Simulation summary

monoclinic Ta₃Nb₃As₃Sb₂P [C2, No. 5] / PET-OMat-S (machine-learned potential) / GH 79.55 GPa / E_Hill 203.9 GPa / largest normal-mode wavenumber at the simulation cell's Brillouin-zone center 335.6 cm-1 / alloy formation enthalpy from the Imm2 parent compounds TaNbAsP and TaNbAsSb 40.78 meV atom⁻¹ / Hill-averaged Poisson ratio 0.282 / polycrystalline longitudinal sound velocity 5.181 km s⁻¹
trigonal CsNaHgF₆ [P312, No. 149] / SevenNet-0 (machine-learned potential) (remark: doubtful: the cell is unstable against strain in DFT) / GH 6.12 GPa / E_Hill 16.23 GPa / C11 22.99 GPa / C12 14.62 GPa / C13 10.34 GPa / C33 23.48 GPa
orthorhombic MoGeSi [Fdd2, No. 43] / PET-OMAD-S (machine-learned potential) / GH 102.5 GPa / E_Hill 259.9 GPa / Hill-averaged Poisson ratio 0.268 / polycrystalline longitudinal sound velocity 6.458 km s⁻¹ / polycrystalline transverse sound velocity 3.635 km s⁻¹ / θD^el 499.2 K
monoclinic Na₂NiZnO₄ [P2/m, No. 10] / HISS / GH 76.73 GPa / E_Hill 194.1 GPa / Hill-averaged Poisson ratio 0.265 / polycrystalline longitudinal sound velocity 6.984 km s⁻¹ / polycrystalline transverse sound velocity 3.949 km s⁻¹ / θD^el 609.5 K
tetragonal Mg₅Pd [P4/mmm, No. 123] / MACE-MPA-0 (machine-learned potential) / GH 17.94 GPa / E_Hill 47.47 GPa / C11 69.45 GPa / C12 29.91 GPa / C13 41.25 GPa / C33 45.25 GPa
orthorhombic Ag₂HgGeS₂Se₂ [Fmm2, No. 42] / PET-OMAD-S (machine-learned potential) / GH 14.27 GPa / E_Hill 39.51 GPa / Hill-averaged Poisson ratio 0.384 / polycrystalline longitudinal sound velocity 3.519 km s⁻¹ / polycrystalline transverse sound velocity 1.526 km s⁻¹ / θD^el 177.7 K
InAl3PSb3 [R3m] / PET-OMat-S (machine-learned potential) / GH 27.70 GPa / E_Hill 70.46 GPa / C11 94.41 GPa / C12 34.74 GPa / C13 26.79 GPa / C33 97.54 GPa
rhombohedral Sr₃VPO₈ [R3m, No. 160] / SevenNet-0 (machine-learned potential) / GH 28.70 GPa / E_Hill 76.60 GPa / C11 109.0 GPa / C12 55.35 GPa / C13 52.53 GPa / C33 165.8 GPa
orthorhombic Ti₂CoPtNi₂Zn₂ [C222, No. 21] / PET-OMat-S (machine-learned potential) / GH 62.36 GPa / E_Hill 166.9 GPa / largest normal-mode wavenumber at the simulation cell's Brillouin-zone center 296.3 cm-1 / alloy formation enthalpy from the I4̄m2 parent compounds TiPtNiZn and TiCoNiZn 10.41 meV atom⁻¹ / Hill-averaged Poisson ratio 0.339 / polycrystalline longitudinal sound velocity 5.207 km s⁻¹
hexagonal Zr₂PtPdSi₂ [P6̄m2, No. 187] / PET-OMAD-S (machine-learned potential) / GH 50.57 GPa / E_Hill 135.9 GPa / C11 292.3 GPa / C12 149.3 GPa / C13 137.9 GPa / C33 121.7 GPa
tetragonal Ti₄Si₃Pd [P4/mmm, No. 123] / PET-MAD-S 1.6 (machine-learned potential) / GH 73.19 GPa / E_Hill 188.7 GPa / Hill-averaged Poisson ratio 0.289 / polycrystalline longitudinal sound velocity 6.708 km s⁻¹ / polycrystalline transverse sound velocity 3.656 km s⁻¹ / θD^el 498.1 K
Ag2InSnSb2 [R3m] / PET-OMat-S (machine-learned potential) / GH 4.43 GPa / E_Hill 12.92 GPa / C11 61.27 GPa / C12 53.65 GPa / C13 45.12 GPa / C33 55.71 GPa
PbZn3TeSSe2 [Cm] / PET-OMat-S (machine-learned potential) / GH 15.33 GPa / E_Hill 40.57 GPa / largest normal-mode wavenumber at the simulation cell's Brillouin-zone center 257.6 cm-1 / Hill-averaged Poisson ratio 0.323 / polycrystalline longitudinal sound velocity 3.239 km s⁻¹ / polycrystalline transverse sound velocity 1.657 km s⁻¹
orthorhombic CaMg₂Te₃ [Immm, No. 71] / PET-OMAD-S (machine-learned potential) / GH 27.46 GPa / E_Hill 68.23 GPa / Hill-averaged Poisson ratio 0.242 / polycrystalline longitudinal sound velocity 4.127 km s⁻¹ / polycrystalline transverse sound velocity 2.407 km s⁻¹ / θD^el 263.2 K
trigonal YSn₂N₃ [P3̄m1, No. 164] / GGA-PBEsol / GH 53.56 GPa / E_Hill 143.6 GPa / C11 235.8 GPa / C12 107.1 GPa / C13 102.4 GPa / C33 259.0 GPa
MgCdO2 [I-42d] / SevenNet-0 (machine-learned potential) / GH 31.33 GPa / E_Hill 85.34 GPa / energy relative to the R3̄m phase 2.09 meV atom⁻¹ / Hill-averaged Poisson ratio 0.362 / polycrystalline longitudinal sound velocity 5.472 km s⁻¹ / polycrystalline transverse sound velocity 2.546 km s⁻¹